DFT results

| crystal | case | theory | remark | result |
|---|---|---|---|---|
| near-interface Ge dangling bond with two Si and one Ge back-bonds at SiO2 on strain-relaxed Si0.5Ge0.5(001) | 1.4 Å into the Si0.5Ge0.5 from interface 1, total charge 0, reaction: Ge-Cl + H2O → Ge-OH + HCl | r2SCAN meta-GGA | one path at one site in one model; an end point may not be fully relaxed; not checked against measurements | ΔE_IS relative to a lone neutral passivated DB and H2O gas 0.04 eV; final-state energy minus the summed energies of the separate neutral passivated site and gas-phase H2O molecule 0.81 eV |
| As dangling bond with two Ga and one Al back bonds near the interface between Al2O3 and As-terminated GaAs(001) | 1.0 Å into the GaAs from interface 2, the lower As-terminated (001) face of GaAs against Al2O3, total charge 0, reaction: As-H + H2O → As-OH + H2 | RPBE | one path at one site in one model; not checked against measurements | ΔE_IS relative to a lone neutral passivated DB and H2O gas 0.99 eV; final-state energy minus the summed energies of the separate neutral passivated site and gas-phase H2O molecule 0.68 eV |
| Si dangling bond back-bonded to three O atoms near the Si(001)/SiO2 interface, model 2 | 2.6 Å into the amorphous SiO2 from interface 1, total charge 0, reaction: Si-F + H2O → Si-OH + HF | HSE06 hybrid DFT | one path at one site in one model; not checked against measurements | ΔE_IS relative to a lone neutral passivated DB and H2O gas -0.13 eV; transition-state energy relative to the isolated neutral passivated site and gas-phase H2O 1.49 eV; final-state energy minus the summed energies of the separate neutral passivated site and gas-phase H2O molecule 0.65 eV |